DFT results

Q³ α-cristobalite SiO2(101) surface (4.9 SiOH nm⁻²), band of the Si-O stretch of OH bonded to Si (mixed with the motion of the slab's own bonds; the higher in wavenumber of 2 such; 2 modes per cell) at the reacting site after the step O-Ru(C5H5)* + HCOOH → O-Ru(O2CH)* + CpH (earlier: RuCp2 binds at O-H and loses Cp as CpH), in-plane cell area of 1.6 nm²; r2SCAN+rVV10 (remark: the product may have lower forms); mean length of the stretching bonds: 1.616 Å; Cartesian force constant between the bond's two atoms (along the bond): 29.0 eV/Å²; share of the named motion in the band: 65 %